We ran r2SCAN on LaIr<sub>2</sub>Si<sub>2</sub> [I4/mmm] and found that its net magnetic moment is 0.00 μB per atom. When Bi<sub>3</sub>InS<sub>6</sub> [P2<sub>1</sub>/m] (NM calculation) is calculated with r2SCAN+rVV10, the formation energy is -0.52 eV per atom. We ran r2SCAN on Ag16Cd7VSi8O32 [P1] and found that its density is 6.33 g/cm³, its energy above competing phases is 120 meV/atom, its cohesive energy is 4.42 eV/atom and its states at Fermi level is 0.04 per eV per atom. When an isolated In impurity in AlTiN<sub>2</sub> [R-3m] is calculated with r2SCAN, the heat of solution of In on Al's site is 2.67 eV, the heat of solution of In on Al's site at saturation is 2.67 eV and the change of volume by one atom of In on Al's site is 9.7 Å³. We ran r2SCAN on the RuSeS (100) surface [P2<sub>1</sub>3] and found that its ionization potential is 5.16 eV. We ran PBEsol on a dilute Yb solute in Ta4AlC3 [P63/mmc] and found that its heat of solution of Yb is -1.02 eV, its heat of solution of Yb at saturation is 0.13 eV and its change of volume by one atom of Yb is 1.8 Å³. When FeB-type HfSi [Pnma] is calculated with PBEsol, the formation energy is -0.90 eV per atom. When it is measured, the formation enthalpy is -142 kJ/mol (298 K). We ran r2SCAN on the (120) surface of NbMoC [Fdd2] and found that its work function is 4.36 eV. When LuCu6O8 [Fm-3m] is calculated with r2SCAN+U+rVV10 (remark: the magnetic order is undecided), the largest atomic moment is 0.63 μB, the magnetisation is 0.06 T and the lead of parallel spins over the best other order is -33 meV per magnetic atom. When Sc<sub>4</sub>PdZn<sub>3</sub> [P4/mmm] is calculated with r2SCAN, the density is 5.46 g/cm³, the energy above competing phases is 0 meV/atom, the cohesive energy is 3.61 eV/atom and the states at Fermi level is 0.70 per eV per atom. When a neutral N vacancy in orthorhombic BeSiN2 [Pna21] is calculated with r2SCAN, the change of the net moment by a vacancy is 1 μB. When the Y<sub>3</sub>BiO<sub>6</sub> (0001) surface [R-3] is calculated with r2SCAN, the ionization potential is 4.01 eV.